low-density a-InGaZnO4 (ρ = 5.53 g/cm³), metal with a share of the trapped electrons at an O vacancy holding one H (charge -1; with two electrons trapped on metals) by r2SCAN meta-GGA (remark: such values missed their lab check, which had only other elements; a learned potential made the glass; some sites may ionize in a larger cell; some sites aren't minima in HSE06; some sites include a lasting rearrangement of the glass; most sites are probably less stable than at charge +1) -> ¹¹⁵In C_Q magnitude (mean of 32 In sites) 320 MHz, min. absolute ¹¹⁵In QCC (C_Q, 32 In sites) 141 MHz, ¹¹⁵In C_Q magnitude (max. of 32 In sites) 567 MHz, spread (1 s.d.) in the absolute value of the nuclear quadrupole coupling constant C_Q of ¹¹⁵In among 32 sites where the atom is indium 113 MHz, average magnitude of C_Q = e²qQ/h for ¹¹⁵In over the 12 sites with In–O coordination number 3 357 MHz, average magnitude of C_Q = e²qQ/h for ¹¹⁵In over the 13 sites with In–O coordination number 4 283 MHz
AlN, complex of Ge substituting for Al and Sc substituting for Al, defect charge of +1 by r2SCAN meta-GGA -> net Bader charge of one nitrogen atom located 1.2 Å from the centre of the defect -2.02 e, net Bader charge of one nitrogen atom located 2.4 Å from the centre of the defect -2.14 e, net Bader charge of one nitrogen atom located 2.5 Å from the centre of the defect -2.15 e, 2-atom average of the N net atomic charge (Bader) at 2.6 Å from the defect center -2.26 e, net Bader charge of one aluminum atom located 2.7 Å from the centre of the defect 2.41 e, net Bader charge of one nitrogen atom located 3.3 Å from the centre of the defect -2.14 e
cubic rocksalt (B1) AlN with 16.7% iron substitution on the cation sublattice, unstressed, disorder represented by a single Al40Fe8N48 quasirandom cell by r2SCAN meta-GGA (remark: not checked against measurements; an electronic state is unsure) -> a-axis length 4.079 angstrom
amorphous 1:4:1 indium-gallium-zinc oxide, O atom (neighbours Ga at 1.83 Å (which has 4 O), Ga at 1.89 Å (4 O), Ga at 1.92 Å (4 O); 2.22 Å from the defect) at an O vacancy (charge +2; the missing O was bonded to 3 Ga; nearest metals Ga at 2.0 Å, Ga at 2.1 Å, Ga at 2.2 Å, Ga at 2.9 Å and Ga at 3.5 Å) by r²SCAN with half a core hole (remark: such values missed their lab check; a learned potential made the glass; includes a lasting rearrangement of the glass) -> O K-edge XANES onset shift (same atom, with defect minus without) -0.10 eV, change in oxygen K-edge X-ray absorption centroid energy from that of the same atom without the defect -0.03 eV
the gas-phase protolysis Cu(dmap)2 + CH3OH → Cu(CH3O)(dmap) + Hdmap, Hdmap: 1-dimethylamino-2-propanol, dmap: 1-dimethylamino-2-propoxide by PW6B95-D3(BJ)//ωB97X-D3(BJ) (remark: the same calculation in ωB97M-V missed its lab check on activation energies; the saddle lies below the separated products) -> doublet TS enthalpy relative to isolated reactants (T = 298 K) -4.6 kJ mol⁻¹
amorphous 2:1:3 indium-gallium-zinc oxide, Zn atom (bonded to 4 O; 3.72 Å from the defect) at interstitial H (charge +1; as a hydroxyl; nearest metals Zn at 2.2 Å, Zn at 2.4 Å, Zn at 2.4 Å, Zn at 2.5 Å and Zn at 3.2 Å) by r2SCAN meta-GGA (remark: not checked against measurements; a learned potential made the glass; includes a lasting rearrangement of the glass; without the cell's charged background, about 0.2 eV higher per unit of positive charge; with the core hole its sign may differ) -> initial-state ΔBE(Zn 1s) vs. the Zn mean in the defect-free film -0.41 eV, initial-state contribution to the Zn 1s binding energy shift, referenced to the same atom with no defect present -0.06 eV
RhSi (Pnma, orthorhombic), self-supporting film (orientation (010), thickness 0.77 nm), 5-layer slab by RPBE on rescaled r²SCAN geometries (remark: this method missed its lab check on elements' work functions) -> Φ 4.67 eV
HfSiO4 (I41/amd), La on Hf's site next to interstitial H, in its lowest form at each charge by HSE06 hybrid DFT (remark: the supercell may bias an open shell's anisotropy; not checked against measurements) -> ΔE_f (q = +1, E_F = E_VBM) at a hydrostatic volume change ΔV/V_0 = -1.5% 410 meV, ΔE_f (q = +1, E_F = E_VBM) at a hydrostatic volume change ΔV/V_0 = +1.5% -405 meV, formation energy at -2% (001) biaxial strain relative to the unstrained crystal, charge state +1, Fermi level at the valence band maximum 644 meV, ΔE_form (-1% strain, uniaxial stress ∥ [100], q = +1, E_F at VBM, most stable orientation) 117 meV, ΔE_form (+1% strain, uniaxial stress ∥ [100], q = +1, E_F at VBM, most stable orientation) -179 meV
the second intermediate in the aqueous cleavage of the Si-Si bond of Si(OH)3-SiH(SiH3)2 (a cluster model of silicon) by HF, 3 further explicit waters, etchant at 1 mol/L, associative path; at this point: with the bond broken and a new group on the center by B3LYP-D4/C-PCM -> interatomic distance r(Si-Si) for the bond to the departing group 4.179 angstrom, Si-F bond length (entering group) 1.609 angstrom, bond angle between the newly attached and departing groups 102 degrees
amorphous Ga2O3, Ga atom (with a share of the trapped electrons; neighbours O at 1.83, 1.89 and 1.95 Å; nearest metal Ga at 2.52 Å; 1.42 Å from the defect) at an O vacancy (charge 0; the missing O was bonded to 3 Ga; nearest metals Ga at 1.4 Å, Ga at 1.8 Å, Ga at 2.2 Å, Ga at 2.8 Å and Ga at 3.0 Å) by HSE06 ΔSCF on r²SCAN geometries (remark: not checked against measurements; a learned potential made the glass) -> ΔE_B(Ga 2p) with respect to the pristine-film Ga average -0.24 eV
AlAs (F-43m, cubic), (111) biaxial tension, equal in-plane strains, zero out-of-plane normal stress by GGA-PBEsol -> average in-plane true stress at 12% biaxial strain 12.0 GPa, average in-plane true stress at 14% biaxial strain 12.7 GPa, average in-plane true stress at 16% biaxial strain 13.3 GPa, average in-plane true stress at 18% biaxial strain 13.6 GPa, average in-plane true stress at 20% biaxial strain 13.8 GPa, average in-plane true stress at 22% biaxial strain 13.8 GPa
Mo (Im-3m, cubic), S randomly substituted for Mo, concentration of 12.0 per 100 host sites, no thermal vibrations, isotropic average by PBEsol + Kubo-Greenwood -> residual (zero-temperature) resistivity 82.8 micro-ohm cm, ratio of residual resistivity ρ_0 to defect content 6.9 μΩ cm per % of sites
Si(001)-(2×1) surface terminated with hydrogen except at the reaction site, band of the antisymmetric Ge-H stretch of GeH3 bonded to Sn (2 modes per cell) at the reacting site after the step Ge2H6(g) → GeH3* + GeH3* (at the two atoms of one dimer (bare Si and bare Sn)), 2.4 nm² surface cell by rev-vdW-DF2 (remark: the product may have lower forms) -> mean internuclear distance r of the bonds taking part in the stretch 1.541 angstrom
amorphous ternary oxide containing gallium and zinc in a mole ratio of 1 to 2, Zn atom (bonded to 3 O; to 4 O without the defect; 1.85 Å from the defect) at an O vacancy with one H 3.9 Å away (charge -1; as H on metal; the missing O was bonded to 1 Ga and 3 Zn; the metals nearest to the vacant site are Zn at 1.5 Å, Zn at 1.6 Å, Zn at 1.8 Å, Zn at 2.0 Å and Zn at 3.3 Å) by r2SCAN meta-GGA (remark: not checked against measurements; a learned potential made the glass; metals trap two of the electrons, and in HSE06 such forms are almost never as stable as charge +1; without the cell's charged background, about 0.2 eV higher per unit of positive charge; with the core hole its sign may differ) -> initial-state ΔBE(Zn 1s) vs. the Zn mean in the defect-free film 0.55 eV, initial-state contribution to the Zn 1s binding energy shift, referenced to the same atom with no defect present 0.80 eV
baddeleyite (ZrO2), complex of Hf substituting for Zr and Y substituting for Zr, charge +1, spin 1, about C1 symmetry, nucleus: O with 2 Zr at 2.18 to 2.20 Å and 1 Y at 2.37 Å, with the most spin by PBEsol on HSE06 geometries -> ¹⁷O A_iso -9.60 MHz, axial component of the ¹⁷O hyperfine tensor, (A∥ − A_iso)/2 -39.6 MHz, ¹⁷O quadrupole coupling constant -8.96 MHz, net unpaired spin inside the atomic Voronoi polyhedron 0.541 electrons
aqueous [AsO(C6H4O2)]⁻, trigonal pyramidal, singlet, ligand bound by 2 phenolic O; ligand, in any protonation state: catecholate by ωB97M-V/SMD//B3LYP-D4 with no outer waters -> ε_HOMO -7.795 eV, LUMO energy level (E_LUMO, potentially a diffuse state) 1.321 eV, solvation free energy (continuum model) -257.1 kJ mol⁻¹, electric dipole moment with respect to the center of mass 6.62 D
amorphous In-Ga oxide (In:Ga = 1:5), O atom (neighbours Ga at 1.78 Å (which has 4 O), Ga at 1.86 Å (5 O); 2.41 Å from the defect) at an O vacancy (charge +2; the missing O was bonded to 3 Ga; nearest metals Ga at 1.9 Å, Ga at 2.2 Å, Ga at 2.8 Å, Ga at 3.0 Å and Ga at 3.3 Å) by HSE06 on r²SCAN geometries (remark: such values missed their lab check; a learned potential made the glass; includes a lasting rearrangement of the glass) -> ¹⁷O quadrupole coupling constant (C_Q) 4.49 MHz, EFG asymmetry parameter η 0.63
gas-phase dissociative electron attachment e⁻ + Ag(Me-amd) → Ag + Me-amd⁻, Me-amd: N,N'-dimethylacetamidinato by CCSD(T)//ωB97X-D3(BJ) (remark: not checked against measurements) -> minimum energy thermochemically required for the reaction at 0 K 0.27 eV
bixbyite In2O3 (Ia-3), Tc on In's site, charge +3, spin 1/2, on the In site with 6 O at a mean 2.19 Å, about C2 symmetry, nucleus: In with 5 O at 2.08 to 2.20 Å, 3.48 Å from the atom with the most spin, mean of 2 alike by HSE06 hybrid DFT -> net unpaired spin inside the atomic Voronoi polyhedron 0.001 electrons, l = 0 projected spin population in the atom's PAW sphere 0.001 electrons, local p-channel spin population (PAW-sphere projection) 0.001 electrons
TiRu (Pm-3m, cubic), Ag diffusion by exchange with a vacancy, substituting for Ru, as a complex with a vacant Ru site by RPBE on r²SCAN geometries (remark: not checked against measurements) -> impurity–vacancy binding energy (positive if attractive) 0.07 eV
aqueous conversion of [La(C2H5O7P2)(H2O)5] (distorted dodecahedral, singlet, ligand bound by 3 phosphoryl O, protonated at alcohol O and phosphoryl O) to [La(C2H5O7P2)(H2O)6] (dodecahedral, singlet, ligand bound by 2 phosphoryl O, protonated at alcohol O and phosphoryl O), balanced by liquid water; ligand, in any protonation state: 1-hydroxyethane-1,1-diphosphonate by ωB97M-V/SMD//B3LYP-D4 with no outer waters (remark: not checked against measurements) -> standard Gibbs energy change at 25 °C 12.3 kJ mol⁻¹
amorphous In-Zn oxide (In:Zn = 1:1), Zn atom (neighbours O at 1.88, 1.90 and 1.91 Å; nearest metal Zn at 2.70 Å; 2.88 Å from the defect) at interstitial H (charge +1; as a hydroxyl; nearest metals Zn at 2.5 Å, Zn at 2.5 Å, In at 2.6 Å, Zn at 2.9 Å and Zn at 2.9 Å) by LAK ΔSCF on r²SCAN geometries (remark: not checked against measurements; a learned potential made the glass; without the cell's charged background, about 0.2 eV higher per unit of positive charge) -> ΔE_B(Zn 2p) with respect to the pristine-film Zn average 0.76 eV
layered hexagonal AlN with Zr donors on 6.25% of the cation sublattice and compensating metal-site vacancies on 2.08% of it, flat layers imposed, lattice-matched in plane to wurtzite (0001), biaxially strained by +3%, one SQS supercell (Al44Zr3N48) by r2SCAN meta-GGA (remark: not checked against measurements) -> a-axis length 3.247 angstrom, lattice constant c 4.296 angstrom
Mo-doped In2O3 (Ia-3, 4.8×10²⁰ cm⁻³, 1.56% of In sites substituted), neutral dopant in a periodic supercell, site coordinated by 6 O, undoped r2SCAN lattice parameters, site symmetry -3, without SOC by r2SCAN meta-GGA (remark: the same calculation in HSE06 missed its lab check; another form is close in energy, and other methods may prefer it; dopant states pin the Fermi level, so the carrier count is an estimate) -> increase in the optical gap ΔE_g,opt (undoped host, rigid bands, equal electron density) 0.479 eV, m*_e,opt of the undoped host in the RBA at matched carrier density 0.273 m0, bare plasma frequency ω_p of the pristine host under rigid-band n-type doping to the same carrier density 0.932 eV
amorphous ternary oxide containing gallium and zinc in a mole ratio of 1 to 5, O atom (bonded to 4 Zn; to 5 Zn without the defect; 3.28 Å from the defect) at interstitial H (charge -1; as a hydroxyl; nearest metals Zn at 2.4 Å, Zn at 2.5 Å, Zn at 2.6 Å, Zn at 2.6 Å and Zn at 2.8 Å) by LAK on r²SCAN geometries (remark: such values missed their lab check; a learned potential made the glass; it may ionize in a larger cell; metals trap two of the electrons, and in HSE06 such forms are almost never as stable as charge +1; includes a lasting rearrangement of the glass) -> ¹⁷O quadrupole coupling constant (C_Q) -2.23 MHz
bilayer of BiTeCl (Cl-Bi-Te from the bottom) on BiTeCl (Te-Bi-Cl from the bottom) midway between AbC AbC and AbC BcA stacking, stacking listed bottom to top, anions in uppercase by rev-vdW-DF2 (remark: not checked against measurements; sensitive to the choice of valence shells) -> stacking energy relative to AbC AbC 21.20 meV per unit cell, distance from the top atomic plane of the lower layer to the bottom atomic plane of the upper layer 2.878 angstrom
α-quartz SiO2 (P3221), Ge on Si's site next to S on O's site, charge +1, spin 1/2, about C1 symmetry, nucleus: O with 2 Si at 1.62 to 1.63 Å, 3.04 Å from the atom with the most spin by DD-PBE0 on HSE06 geometries -> ¹⁷O A_iso -12.2 MHz, axial component of the ¹⁷O hyperfine tensor, (A∥ − A_iso)/2 -3.66 MHz, ¹⁷O quadrupole coupling constant -5.42 MHz, net unpaired spin inside the atomic Voronoi polyhedron 0.024 electrons
a Si dangling bond (backed by two N and one O) with added Br near the interface of Si4O5N2 on Si(001), 1.9 Å into the amorphous Si4O5N2 from interface 1 by r2SCAN meta-GGA (remark: one site in one model; the site was built around H, so may be tight; a lower structure may be missing; not checked against measurements) -> energy required to remove the Br atom to a free neutral atom at fixed defect charge 0 3.70 eV, energy gained on binding a free bromine atom when the Fermi level lies at the valence band maximum of silicon 3.02 eV, binding energy relative to an isolated Br atom with the Fermi level at Si midgap (positive = bound) 3.40 eV, energy required to remove Br as a free atom with E_F at the bottom of the Si conduction band 3.70 eV
TaC (Fm-3m), Nb migration by the interstitial mechanism by optB86b-vdW on r²SCAN geometries (remark: not checked against measurements) -> E_m (3D) 0.41 eV, dissolution energy of Nb at the rate-limiting saddle point (reference: bulk niobium) 12.04 eV
the gas-phase dissociative ionization e⁻ + MeSH → SMe⁺ (rearranged) + H + 2 e⁻, parent molecule: methanethiol by B2GP-PLYP-D3(BJ)//ωB97X-D3(BJ) (remark: not checked against measurements) -> minimum energy thermochemically required for the reaction at 0 K 11.46 eV
borophosphosilicate glass with three B and two P to 14 Si (modelled as Si28B6P4O75), reaction Si-O + HBr → Si-Br + H-O of one molecule with one Si-O bond, at one 1.62 Å bond picked for a low transition state, with the attacked Si bonded to 4 O, and the leaving O to 2 Si at an angle of 137° to the bond by PBE0-D3(BJ) on r²SCAN+rVV10 geometries (remark: the glass is a bond-switching model) -> calculated supercell bandgap at the Γ point prior to insertion of the molecule 7.73 eV, calculated zone-center band gap of the supercell with the intact molecule next to the reaction site 7.39 eV, calculated E_g(Γ) at the transition state 7.52 eV, calculated Γ-point band gap of the product supercell 7.74 eV
single interstitial Rh atom in a-Al3O3N, in the 0 charge state, mean over the most stable site of each cell by r2SCAN meta-GGA (remark: this method missed its lab check; a learned potential made the glass) -> shortest Rh–X distance (X = any atom) 2.04 angstrom